EAM (force field) gives TiPt2Al (space group P4/mmm) (-1% biaxial strain in the (001) plane) (remark: doubtful: it relaxed to a cell whose proportions differ from the given one's by over 8%) an elastic strain energy of 1.523 meV atom⁻¹ and an average in-plane stress (tensile positive) of -1.549 GPa.